monoclinic Bi5O12Ti2 (space group C2/m, No. 12) by r2SCAN (remark: the magnetic order is undecided) → maximum atomic magnetic moment μ_max 0.15 μB, magnetisation μ0M 0.04 T, magnitude of the spin polarization at the Fermi level 5 %, energy of the lowest non-ferromagnetic order relative to the ferromagnetic state 3 meV per magnetic atom
orthorhombic OTi3Zn (space group Cmcm, No. 63), (130) slab by r2SCAN (remark: on (130), next to Ti and Zn) → r2SCAN dissociative adsorption energy of H2 (adjacent fragments) -1.65 eV
monoclinic CuO3Ta (space group C2/m, No. 12) by PBEsol → compression modulus 53 GPa
monoclinic HgMg2Se5Zn2 (space group C2, No. 5) by HSE06 → computed energy band gap 2.29 eV
half-Heusler BiLuPd by r²SCAN+rVV10 → compression modulus 96 GPa
tetragonal Cu2MgO4 (space group I4_1/amd, No. 141) by r2SCAN → E_f -1.25 eV atom⁻¹
tetragonal CuKLaTe4 (space group P4/nmm, No. 129) by r²SCAN+rVV10 → compression modulus 37 GPa
orthorhombic MgNb2O6 (space group Pbcn, No. 60), (010) slab by band alignment (HSE06, as a correction to r²SCAN+rVV10) (remark: about 0.7 eV less on a face of like energy) → HSE06 driving force for water oxidation at pH 7 3.29 eV
rhombohedral ordered Sr0.2Ca0.8O (space group R-3m, No. 166), (10-110) slab by band alignment in G0W0 (on r²SCAN's bands) → IP (G0W0, most stable surface) 5.63 eV, EA (G0W0) -0.44 eV
tetragonal OSe3Y4 (space group I4/mmm, No. 139) by r2SCAN → calculated density 5.77 g cm⁻³, energy above the convex hull of competing phases 254 meV per atom, cohesion energy 5.44 eV atom⁻¹, Fermi-level density of states 0.40 per eV per atom
rhombohedral NOZr3 (space group R-3, No. 148), (0001) slab by r2SCAN → surface energy 1.79 J/m^2
orthorhombic ReTiW2 (space group Immm, No. 71), (112) slab by the study of adsorption in the RPA (on RPBE's orbitals and structures) → RPA site-preference energy of CO (top minus best other site) 0.34 eV
Ti2PdCu2 (space group Immm), (110) surface by the study of adsorption in HSE06 (starting from r²SCAN's structures) → hydrogen adsorption energy calculated with the HSE06 hybrid functional -0.88 eV, CO adsorption energy (HSE06) -2.017 eV, HSE06 adsorption energy difference E_ads(H) − E_ads(CO) 1.13 eV
monoclinic O4PRbZn (space group P2_1, No. 4) by r2SCAN → calculated density 3.81 g cm⁻³, energy above the convex hull of competing phases -64 meV per atom, cohesion energy 4.72 eV atom⁻¹
triclinic La3OSi2 (space group P-1, No. 2) by HSE06 → computed energy band gap 0.00 eV
monoclinic GeIn2Se4 (space group C2/m, No. 12) by r²SCANh → E_f -0.51 eV atom⁻¹
monoclinic wolframite NbO4Sc, (010) slab by HSE06, as a correction to r²SCAN+rVV10 → IP (HSE06) 8.09 eV, HSE06 electron affinity of the most stable surface 2.95 eV
cubic AcB6 (space group Pm-3m, No. 221) by r2SCAN → calculated density 6.53 g cm⁻³, energy above the convex hull of competing phases -264 meV per atom, cohesion energy 6.42 eV atom⁻¹, Fermi-level density of states 0.10 per eV per atom
C14 Fe2Ta by r2SCAN → maximum atomic magnetic moment μ_max 2.55 μB, magnetisation μ0M 1.24 T, magnitude of the spin polarization at the Fermi level 36 %, energy of the lowest non-ferromagnetic order relative to the ferromagnetic state 43 meV per magnetic atom
LiGdCu2Sb2 (space group P-3m1) by r2SCAN → E_f -0.62 eV atom⁻¹
Mg3PdCu (space group Cmcm) by r2SCAN → calculated density 4.79 g cm⁻³, energy above the convex hull of competing phases 38 meV per atom, cohesion energy 2.95 eV atom⁻¹, Fermi-level density of states 0.30 per eV per atom
monoclinic FeNbTe2 (space group P2_1/c, No. 14), (100) slab by r²SCAN+rVV10 → surface energy 0.19 J/m^2
tetragonal GeLa2S (space group I4_1/amd, No. 141), (100) slab by r2SCAN (remark: on (100), O next to La, H to Ge and La) → dissociation barrier of adsorbed H2O (r2SCAN) 0.50 eV, r2SCAN saddle-point energy for H2O dissociation -0.32 eV, r2SCAN dissociative adsorption energy of H2O (adjacent fragments) -1.15 eV
orthorhombic O6VY3 (space group Cmc2_1, No. 36), (110) slab, on: anion by r²SCAN+U → E_ads(H) on an anion 0.90 eV